First-principles data

formula & space group & case & theory & cost of the cheapest exchange of two atoms by a learned potential [eV] & height of the lowest other order in a small cell by a learned potential [meV per atom] \\
\hline
MgCu₂SiTe₄ & I4̄2m & pair: Cu Mg & a learned potential & 0.33 & 13 \\
AlCuPt & P3̄m1 & pair: Al Cu & a learned potential & 0.48 & 21 \\